compound, symmetry, theory, result
CoGaAlO4, P4122, r2SCAN+U, stiffness coefficient c11 347 GPa; stiffness coefficient c12 98.2 GPa; stiffness coefficient c13 166 GPa; stiffness coefficient c33 277 GPa; stiffness coefficient c44 125 GPa; stiffness coefficient c66 55.9 GPa
BaTe3O8, C2/c, r²SCAN, stiffness coefficient c44 28.6 GPa; stiffness coefficient c55 39.0 GPa; stiffness coefficient c66 20.9 GPa; stiffness coefficient c15 -8.9 GPa; stiffness coefficient c25 7.8 GPa; stiffness coefficient c35 17.9 GPa
CaBi2Se4, R-3m, r2SCAN+rVV10, stiffness coefficient c11 86.2 GPa; stiffness coefficient c12 24.4 GPa; stiffness coefficient c13 21.3 GPa; stiffness coefficient c33 42.0 GPa; stiffness coefficient c44 21.2 GPa; stiffness coefficient c14 9.8 GPa
La2Y4Sn3O2, I4/mmm, r²SCAN, stiffness coefficient c11 134 GPa; stiffness coefficient c12 63.5 GPa; stiffness coefficient c13 36.7 GPa; stiffness coefficient c33 131 GPa; stiffness coefficient c44 35.6 GPa; stiffness coefficient c66 68.9 GPa
Ba5Nb2O9(O2), C2/c, r²SCAN, stiffness coefficient c11 121 GPa; stiffness coefficient c12 57.3 GPa; stiffness coefficient c13 55.1 GPa; stiffness coefficient c22 118 GPa; stiffness coefficient c23 54.8 GPa; stiffness coefficient c33 198 GPa
Ba2ZnSbP, P21/m, r2SCAN+rVV10, stiffness coefficient c44 27.2 GPa; stiffness coefficient c55 13.0 GPa; stiffness coefficient c66 17.6 GPa; stiffness coefficient c15 3.9 GPa; stiffness coefficient c25 -2.0 GPa; stiffness coefficient c35 3.2 GPa
Ca4Ni4Ge3, Cmcm, r²SCAN, stiffness coefficient c11 157 GPa; stiffness coefficient c12 42.5 GPa; stiffness coefficient c13 49.7 GPa; stiffness coefficient c22 102 GPa; stiffness coefficient c23 53.1 GPa; stiffness coefficient c33 130 GPa
PdPtBi2, P-3m1, r²SCAN, stiffness coefficient c11 136 GPa; stiffness coefficient c12 93.6 GPa; stiffness coefficient c13 87.7 GPa; stiffness coefficient c33 155 GPa; stiffness coefficient c44 35.1 GPa; stiffness coefficient c14 -0.3 GPa
La6PtS5, C2/m, r2SCAN+rVV10, stiffness coefficient c11 130 GPa; stiffness coefficient c12 51.5 GPa; stiffness coefficient c13 63.9 GPa; stiffness coefficient c22 132 GPa; stiffness coefficient c23 63.5 GPa; stiffness coefficient c33 119 GPa
RhIrGaAl, F-43m, r²SCAN, stiffness coefficient c11 309 GPa; stiffness coefficient c12 195 GPa; stiffness coefficient c44 113 GPa
Ba3Zn4Al2, C2/m, r²SCAN, stiffness coefficient c11 64.3 GPa; stiffness coefficient c12 16.7 GPa; stiffness coefficient c13 20.4 GPa; stiffness coefficient c22 86.2 GPa; stiffness coefficient c23 20.2 GPa; stiffness coefficient c33 51.6 GPa
SrCuZn3, Cmcm, r²SCAN, stiffness coefficient c44 27.3 GPa; stiffness coefficient c55 35.6 GPa; stiffness coefficient c66 25.6 GPa
AgAuAl, Cmcm, r²SCAN, stiffness coefficient c11 162 GPa; stiffness coefficient c12 106 GPa; stiffness coefficient c13 78.2 GPa; stiffness coefficient c22 102 GPa; stiffness coefficient c23 86.2 GPa; stiffness coefficient c33 146 GPa
C6H2O2N2Cl2, P-1, r2SCAN+rVV10, stiffness coefficient c44 9.5 GPa; stiffness coefficient c55 5.8 GPa; stiffness coefficient c66 9.0 GPa; stiffness coefficient c14 -1.3 GPa; stiffness coefficient c15 1.9 GPa; stiffness coefficient c16 0.2 GPa
Ca2MgAsN, P4/mmm, r²SCAN, stiffness coefficient c11 159 GPa; stiffness coefficient c12 18.1 GPa; stiffness coefficient c13 35.8 GPa; stiffness coefficient c33 167 GPa; stiffness coefficient c44 67.4 GPa; stiffness coefficient c66 47.7 GPa
CuNiSe2, P-1, r²SCAN, stiffness coefficient c24 10.0 GPa; stiffness coefficient c25 -3.7 GPa; stiffness coefficient c26 4.6 GPa; stiffness coefficient c34 4.7 GPa; stiffness coefficient c35 6.7 GPa; stiffness coefficient c36 -2.3 GPa
Ba3Zn8, Immm, r²SCAN, stiffness coefficient c44 13.7 GPa; stiffness coefficient c55 7.1 GPa; stiffness coefficient c66 1.7 GPa
Nb2S9, P-1, r2SCAN+rVV10, stiffness coefficient c11 46.1 GPa; stiffness coefficient c12 16.2 GPa; stiffness coefficient c13 16.6 GPa; stiffness coefficient c22 35.5 GPa; stiffness coefficient c23 23.7 GPa; stiffness coefficient c33 38.5 GPa
K4SiO4, P21/c, r²SCAN, stiffness coefficient c11 69.6 GPa; stiffness coefficient c12 32.6 GPa; stiffness coefficient c13 29.9 GPa; stiffness coefficient c22 68.6 GPa; stiffness coefficient c23 14.5 GPa; stiffness coefficient c33 63.6 GPa
Sc2Se2S, Immm, r²SCAN, stiffness coefficient c44 22.4 GPa; stiffness coefficient c55 40.5 GPa; stiffness coefficient c66 34.6 GPa
Zr3NiPd3As4, Pm, r²SCAN, stiffness coefficient c44 60.9 GPa; stiffness coefficient c55 51.5 GPa; stiffness coefficient c66 74.7 GPa; stiffness coefficient c15 -1.7 GPa; stiffness coefficient c25 -0.9 GPa; stiffness coefficient c35 -7.9 GPa
Co8NiSi4B2, I-42m, r²SCAN, stiffness coefficient c11 383 GPa; stiffness coefficient c12 158 GPa; stiffness coefficient c13 158 GPa; stiffness coefficient c33 357 GPa; stiffness coefficient c44 112 GPa; stiffness coefficient c66 126 GPa
RbLiSe, P4/nmm, r2SCAN+rVV10, stiffness coefficient c11 48.9 GPa; stiffness coefficient c12 12.2 GPa; stiffness coefficient c13 16.9 GPa; stiffness coefficient c33 40.6 GPa; stiffness coefficient c44 9.9 GPa; stiffness coefficient c66 25.8 GPa
CrTi2S4, C2/m, r²SCAN, stiffness coefficient c44 46.5 GPa; stiffness coefficient c55 40.0 GPa; stiffness coefficient c66 65.5 GPa; stiffness coefficient c15 -10.2 GPa; stiffness coefficient c25 -3.8 GPa; stiffness coefficient c35 -5.5 GPa